DFT results

substitutional W at the In site with added H near the interface between amorphous Al<sub>2</sub>O<sub>3</sub> and bixbyite In<sub>2</sub>O<sub>3</sub>(001), 0.9 Å into the bixbyite In2O3 from interface 1 by r²SCAN (remark: one site in one model; the passivant doesn't stay bonded at the defect; its depth differs with its charge; not checked against measurements) => binding energy (positive if bound) relative to interstitial H 7.3 Å into the bixbyite In2O3 (Fermi level at the VBM of bixbyite In2O3) 0.09 eV, binding energy (positive if bound) relative to interstitial H 7.3 Å into the bixbyite In2O3 (Fermi level at mid-gap of bixbyite In2O3) 0.09 eV, binding energy (positive if bound) relative to interstitial H 7.3 Å into the bixbyite In2O3 (Fermi level at the CBM of bixbyite In2O3) 0.09 eV